{"compound": "an α-In2Se3-type monolayer of AlGaSe2Te (Se-Al-Te-Ga-Se from the bottom)", "system": "the polar form is the one with its fourfold metal below, in the reversed form with its fourfold metal above, on the polar form's lattice", "method": "LDA", "remark": "not checked against measurements; the gap closes away from the polar form, so it's sensitive to the k-mesh; the polar form is unstable", "energy difference ΔE with respect to the polar phase [meV per 5-atom cell]": -367.20}
{"compound": "α-In2Se3-type monolayer of GaInSe3 (Se-Ga-Se-In-Se from the bottom)", "system": "the polar form is the one with its fourfold metal below, in a form that is polar, but stacked as AbBaC, on the polar form's lattice", "method": "LDA", "remark": "not checked against measurements", "energy difference ΔE with respect to the polar phase [meV per 5-atom cell]": 9.59}
{"compound": "monolayer of Ga2SeTe2 adopting the α-In2Se3 structure, layer sequence Te–Ga–Se–Ga–Te from top to bottom", "system": "in a form with sixfold metals and the middle anion centred (AbCaB), on the polar form's lattice", "method": "r²SCAN", "remark": "not checked against measurements; the gap closes away from the polar form, so it's sensitive to the k-mesh; the polar form is unstable", "energy difference ΔE with respect to the polar phase [meV per 5-atom cell]": 783.02}
{"compound": "an α-In2Se3-type monolayer of GaInSSe2 (Se-Ga-S-In-Se from the bottom)", "system": "the polar form is the one with its fourfold metal below, in a form with sixfold metals and the middle anion centred (AbCaB), on its own relaxed lattice", "method": "r²SCAN", "remark": "not checked against measurements", "energy difference ΔE with respect to the polar phase [meV per 5-atom cell]": 700.34}
{"compound": "an α-In2Se3-type monolayer of Al2S2Se (S-Al-Se-Al-S from the bottom)", "system": "in a form with sixfold metals and the middle anion off-centre, on its own relaxed lattice", "method": "r2SCAN+rVV10", "remark": "not checked against measurements", "energy difference ΔE with respect to the polar phase [meV per 5-atom cell]": 10.72}
{"compound": "α-In2Se3-type monolayer of AlInSeTe2 with Te-Al-Se-In-Te stacking from the bottom", "system": "the polar form is the one with its fourfold metal below, in a form with sixfold metals and the middle anion centred (AbCaB), on its own relaxed lattice", "method": "r²SCAN", "remark": "not checked against measurements", "energy difference ΔE with respect to the polar phase [meV per 5-atom cell]": 609.49}
{"compound": "α-In2Se3-type monolayer of AlInSe2Te with Se-Al-Te-In-Se stacking from the bottom", "system": "the polar form is the one with its fourfold metal below, in a form with sixfold metals and the middle anion centred (AbCaB), on its own relaxed lattice", "method": "LDA", "remark": "not checked against measurements; rough, as the gap is nearly or fully closed; the gap closes away from the polar form, so it's sensitive to the k-mesh; the polar form is unstable", "energy difference ΔE with respect to the polar phase [meV per 5-atom cell]": -184.07}
{"compound": "α-In2Se3-type monolayer of AlGaTe3 (Te-Al-Te-Ga-Te from the bottom)", "system": "the polar form is the one with its fourfold metal below, lowest form kept from a search in a 1×1 cell, on the polar form's lattice, space group Cm", "method": "r2SCAN+rVV10", "remark": "not checked against measurements; the gap closes away from the polar form, so it's sensitive to the k-mesh; the polar form is unstable; only roughly relaxed, and may have returned to the polar or another known form", "energy difference ΔE with respect to the polar phase [meV per 5-atom cell]": -282.00}
{"compound": "α-In2Se3-type monolayer of AlInSe3 (Se-Al-Se-In-Se from the bottom)", "system": "the polar form is the one with its fourfold metal below, in a form with sixfold metals and the middle anion centred (AbCaB), on the polar form's lattice", "method": "HSE06 on r2SCAN+rVV10 geometries", "remark": "not checked against measurements", "energy difference ΔE with respect to the polar phase [meV per 5-atom cell]": 353.05}
{"compound": "monolayer of Al2Se2Te adopting the α-In2Se3 structure, layer sequence Se–Al–Te–Al–Se from top to bottom", "system": "in a form that is polar, but stacked as AbBaC, on the polar form's lattice", "method": "r²SCAN", "remark": "not checked against measurements", "energy difference ΔE with respect to the polar phase [meV per 5-atom cell]": -15.12}
{"compound": "α-In2Se3-type monolayer of AlGaSeTe2 with Te-Al-Se-Ga-Te stacking from the bottom", "system": "the polar form is the one with its fourfold metal below, in the reversed form with its fourfold metal above, on the polar form's lattice", "method": "LDA", "remark": "not checked against measurements; the gap closes away from the polar form, so it's sensitive to the k-mesh; the polar form is unstable", "energy difference ΔE with respect to the polar phase [meV per 5-atom cell]": -383.80}
{"compound": "α-In2Se3-type monolayer of GaInSeTe2 with Te-Ga-Se-In-Te stacking from the bottom", "system": "the polar form is the one with its fourfold metal below, in a form with the polarity reversed, on its own relaxed lattice", "method": "LDA", "remark": "not checked against measurements; the gap closes away from the polar form, so it's sensitive to the k-mesh", "energy difference ΔE with respect to the polar phase [meV per 5-atom cell]": 443.45}
{"compound": "α-In2Se3-type Ga2SSe2 monolayer ordered S-Ga-Se-Ga-Se upward", "system": "the polar form is the one with its fourfold metal below, in a form with sixfold metals and the middle anion centred (AbCaB), on the polar form's lattice", "method": "HSE06 on r2SCAN+rVV10 geometries", "remark": "not checked against measurements", "energy difference ΔE with respect to the polar phase [meV per 5-atom cell]": 451.21}
{"compound": "an α-In2Se3-type monolayer of Ga2S3", "system": "in a form with both metals fourfold, on the polar form's lattice", "method": "PBEsol", "remark": "not checked against measurements", "energy difference ΔE with respect to the polar phase [meV per 5-atom cell]": 119.91}
{"compound": "monolayer of In2SSe2 adopting the α-In2Se3 structure, layer sequence Se–In–S–In–Se from top to bottom", "system": "in a form with sixfold metals and the middle anion off-centre, on its own relaxed lattice", "method": "PBEsol", "remark": "not checked against measurements", "energy difference ΔE with respect to the polar phase [meV per 5-atom cell]": 22.67}
{"compound": "an α-In2Se3-type monolayer of In2O3", "system": "in a form that is polar, but stacked as AbBaC, on the polar form's lattice", "method": "r²SCAN", "remark": "not checked against measurements", "energy difference ΔE with respect to the polar phase [meV per 5-atom cell]": -3.45}